Computed values

| crystal | symmetry | experimental value | functional | result |
|---|---|---|---|---|
| RbKNa2Bi2Si2O7(CO3)2 | P-1 | - | r2SCAN+rVV10 | splitting between the lowest and next conduction bands at the conduction band minimum 0.14 eV; minimum VB1–VB2 splitting over states near the VBM 0.07 eV; m_h* along the lightest direction 1.45 m_0; depth of the highest opposite-spin valence state below the valence band maximum 0.00 eV; splitting between the top two valence bands at the VBM 0.07 eV |
| Ge2SiO6 | Pnma | - | r2SCAN+rVV10 | splitting between the lowest and next conduction bands at the conduction band minimum 1.65 eV; minimum VB1–VB2 splitting over states near the VBM 0.00 eV; m_h* along the lightest direction 1.55 m_0; m_h* along the heaviest direction 10.36 m_0; depth of the highest opposite-spin valence state below the valence band maximum 0.00 eV; splitting between the top two valence bands at the VBM 0.19 eV |
| CaSnF6 | P-31c | - | r2SCAN+rVV10 | splitting between the lowest and next conduction bands at the conduction band minimum 1.08 eV; minimum VB1–VB2 splitting over states near the VBM 0.00 eV; m_h* along the lightest direction 34.53 m_0; m_h* along the heaviest direction 44.42 m_0; depth of the highest opposite-spin valence state below the valence band maximum 0.00 eV; splitting between the top two valence bands at the VBM 0.00 eV |
| Cd(OH)F | P6_3mc | - | r2SCAN+rVV10 | splitting between the lowest and next conduction bands at the conduction band minimum 2.61 eV; minimum VB1–VB2 splitting over states near the VBM 0.00 eV; m_h* along the lightest direction 1.98 m_0; m_h* along the heaviest direction 7.85 m_0; depth of the highest opposite-spin valence state below the valence band maximum 0.00 eV; splitting between the top two valence bands at the VBM 0.00 eV |
| Zn2GeO4 | R-3 | - | r2SCAN+rVV10 | splitting between the lowest and next conduction bands at the conduction band minimum 2.89 eV; minimum VB1–VB2 splitting over states near the VBM 0.00 eV; m_h* along the lightest direction 2.37 m_0; m_h* along the heaviest direction 18.87 m_0; depth of the highest opposite-spin valence state below the valence band maximum 0.00 eV; splitting between the top two valence bands at the VBM 0.04 eV |
| Hg3CdSn4(BO3)8 | R-3 | - | r2SCAN+rVV10 | splitting between the lowest and next conduction bands at the conduction band minimum 1.97 eV; minimum VB1–VB2 splitting over states near the VBM 0.03 eV; m_h* along the lightest direction 2.19 m_0; m_h* along the heaviest direction 4.59 m_0; depth of the highest opposite-spin valence state below the valence band maximum 0.00 eV; splitting between the top two valence bands at the VBM 0.05 eV |
| GeAs2O7 | P-1 | - | r2SCAN+rVV10 | splitting between the lowest and next conduction bands at the conduction band minimum 2.14 eV; minimum VB1–VB2 splitting over states near the VBM 0.02 eV; m_h* along the lightest direction 3.24 m_0; m_h* along the heaviest direction 20.78 m_0; depth of the highest opposite-spin valence state below the valence band maximum 0.00 eV; splitting between the top two valence bands at the VBM 0.33 eV |
| TlHo2(AsO4)3 | I4_1/a | - | r2SCAN+rVV10 | splitting between the lowest and next conduction bands at the conduction band minimum 0.49 eV; minimum VB1–VB2 splitting over states near the VBM 0.00 eV; m_h* along the lightest direction 3.27 m_0; depth of the highest opposite-spin valence state below the valence band maximum 0.00 eV; splitting between the top two valence bands at the VBM 0.00 eV |
| rock-salt CsF | Fm-3m | - | r2SCAN+rVV10 | splitting between the lowest and next conduction bands at the conduction band minimum 2.41 eV; minimum VB1–VB2 splitting over states near the VBM 0.03 eV; m_h* along the lightest direction 1.94 m_0; m_h* along the heaviest direction 1.94 m_0; depth of the highest opposite-spin valence state below the valence band maximum 0.00 eV; splitting between the top two valence bands at the VBM 0.21 eV |
| alpha-PbO2-type GeO2 | - | - | r2SCAN+rVV10 | splitting between the lowest and next conduction bands at the conduction band minimum 3.91 eV; minimum VB1–VB2 splitting over states near the VBM 0.03 eV; m_h* along the lightest direction 0.89 m_0; m_h* along the heaviest direction 13.05 m_0; depth of the highest opposite-spin valence state below the valence band maximum 0.00 eV; splitting between the top two valence bands at the VBM 0.15 eV |
| SrCa4O5 | I4/m | - | DFT (r2SCAN) | splitting between the lowest and next conduction bands at the conduction band minimum 1.85 eV; minimum VB1–VB2 splitting over states near the VBM 0.00 eV; m_h* along the lightest direction 0.50 m_0; m_h* along the heaviest direction 8.33 m_0; depth of the highest opposite-spin valence state below the valence band maximum 0.00 eV; splitting between the top two valence bands at the VBM 0.04 eV |
| Na3NbSe4 | P-42_1c | - | r2SCAN+rVV10 | splitting between the lowest and next conduction bands at the conduction band minimum 0.06 eV; minimum VB1–VB2 splitting over states near the VBM 0.00 eV; m_h* along the lightest direction 0.93 m_0; m_h* along the heaviest direction 0.96 m_0; depth of the highest opposite-spin valence state below the valence band maximum 0.00 eV; splitting between the top two valence bands at the VBM 0.00 eV |
| AlGeAsO6 | P42nm | - | r2SCAN+rVV10 | splitting between the lowest and next conduction bands at the conduction band minimum 1.56 eV; minimum VB1–VB2 splitting over states near the VBM 0.51 eV; m_h* along the lightest direction 1.24 m_0; m_h* along the heaviest direction 1.84 m_0; depth of the highest opposite-spin valence state below the valence band maximum 0.00 eV; splitting between the top two valence bands at the VBM 0.81 eV |
| InSnAsO6 | P-31c | - | r2SCAN+rVV10 | splitting between the lowest and next conduction bands at the conduction band minimum 2.87 eV; minimum VB1–VB2 splitting over states near the VBM 0.00 eV; m_h* along the lightest direction 2.87 m_0; m_h* along the heaviest direction 11.15 m_0; depth of the highest opposite-spin valence state below the valence band maximum 0.00 eV; splitting between the top two valence bands at the VBM 0.30 eV |
| CsTbTeCl2 | P4/mbm | - | r2SCAN+rVV10 | splitting between the lowest and next conduction bands at the conduction band minimum 0.00 eV; minimum VB1–VB2 splitting over states near the VBM 0.00 eV; m_h* along the lightest direction 0.48 m_0; m_h* along the heaviest direction 0.93 m_0; depth of the highest opposite-spin valence state below the valence band maximum 0.00 eV; splitting between the top two valence bands at the VBM 0.00 eV |
| BaCa2O3 | P-3m1 | - | DFT (r2SCAN) | splitting between the lowest and next conduction bands at the conduction band minimum 2.87 eV; minimum VB1–VB2 splitting over states near the VBM 0.06 eV; m_h* along the lightest direction 1.41 m_0; m_h* along the heaviest direction 1.74 m_0; depth of the highest opposite-spin valence state below the valence band maximum 0.00 eV; splitting between the top two valence bands at the VBM 0.11 eV |
| 9R-SiC | R3m | SiC (6H, P63mc): hole mass = 1 m_e (p-type, Hall measurements) | DFT (r2SCAN) | splitting between the lowest and next conduction bands at the conduction band minimum 1.21 eV; minimum VB1–VB2 splitting over states near the VBM 0.00 eV; m_h* along the lightest direction 0.94 m_0; m_h* along the heaviest direction 1.48 m_0; depth of the highest opposite-spin valence state below the valence band maximum 0.00 eV; splitting between the top two valence bands at the VBM 0.00 eV |
| Li2ZnS2 | P4_2/nmc | - | DFT (r2SCAN) | splitting between the lowest and next conduction bands at the conduction band minimum 0.44 eV; minimum VB1–VB2 splitting over states near the VBM 0.00 eV; m_h* along the lightest direction 1.11 m_0; m_h* along the heaviest direction 1.15 m_0; depth of the highest opposite-spin valence state below the valence band maximum 0.00 eV; splitting between the top two valence bands at the VBM 0.00 eV |
| ScSbO4 | P2/c | - | r2SCAN+rVV10 | splitting between the lowest and next conduction bands at the conduction band minimum 1.27 eV; minimum VB1–VB2 splitting over states near the VBM 0.00 eV; m_h* along the lightest direction 1.79 m_0; m_h* along the heaviest direction 5.60 m_0; depth of the highest opposite-spin valence state below the valence band maximum 0.00 eV; splitting between the top two valence bands at the VBM 0.56 eV |
| CuMgBeAlS4 | P2_1 | - | DFT (r2SCAN) | splitting between the lowest and next conduction bands at the conduction band minimum 0.39 eV; minimum VB1–VB2 splitting over states near the VBM 0.04 eV; m_h* along the lightest direction 0.75 m_0; m_h* along the heaviest direction 4.11 m_0; depth of the highest opposite-spin valence state below the valence band maximum 0.00 eV; splitting between the top two valence bands at the VBM 0.07 eV |
| InGa3(BO3)4 | R-3 | - | r2SCAN+rVV10 | splitting between the lowest and next conduction bands at the conduction band minimum 1.27 eV; minimum VB1–VB2 splitting over states near the VBM 0.02 eV; m_h* along the lightest direction 2.63 m_0; m_h* along the heaviest direction 48.25 m_0; depth of the highest opposite-spin valence state below the valence band maximum 0.00 eV; splitting between the top two valence bands at the VBM 0.19 eV |
| Ag3InF6 | R3 | - | r2SCAN+rVV10 | splitting between the lowest and next conduction bands at the conduction band minimum 4.79 eV; minimum VB1–VB2 splitting over states near the VBM 0.00 eV; m_h* along the lightest direction 6.38 m_0; m_h* along the heaviest direction 23.14 m_0; depth of the highest opposite-spin valence state below the valence band maximum 0.00 eV; splitting between the top two valence bands at the VBM 0.02 eV |
| BaSrCdMoO6 | R-3 | - | r2SCAN+rVV10 | splitting between the lowest and next conduction bands at the conduction band minimum 0.10 eV; minimum VB1–VB2 splitting over states near the VBM 0.01 eV; m_h* along the lightest direction 1.26 m_0; m_h* along the heaviest direction 1.30 m_0; depth of the highest opposite-spin valence state below the valence band maximum 0.00 eV; splitting between the top two valence bands at the VBM 0.08 eV |
| GaVI2Cl | Cmcm | - | r2SCAN+rVV10 | splitting between the lowest and next conduction bands at the conduction band minimum 0.18 eV; minimum VB1–VB2 splitting over states near the VBM 0.00 eV; m_h* along the lightest direction 1.02 m_0; m_h* along the heaviest direction 2.29 m_0; depth of the highest opposite-spin valence state below the valence band maximum 1.22 eV; splitting between the top two valence bands at the VBM 0.12 eV |